Calculated properties

Compound, Space group, Case, Functional, Remark, Mean phonon-defect scattering rate at 2 THz (force-constant perturbation only) [ns⁻¹], Mean phonon-defect scattering rate at 3 THz (force-constant perturbation only) [ns⁻¹], Mean phonon-defect scattering rate at 4 THz (force-constant perturbation only) [ns⁻¹], Mean phonon-defect scattering rate at 6 THz (force-constant perturbation only) [ns⁻¹], Mean phonon-defect scattering rate at 8 THz (force-constant perturbation only) [ns⁻¹], Mean phonon-defect scattering rate at 12 THz (force-constant perturbation only) [ns⁻¹]
3C-SiC, F-43m, "Hf on C's site, neutral, Hf relaxed off the site, like an interstitial beside a vacancy, 1e20 defects/cm³", r2SCAN + T-matrix and Boltzmann transport, this method missed its lab check, 0.52, 3.8, 34, 110, 190, 160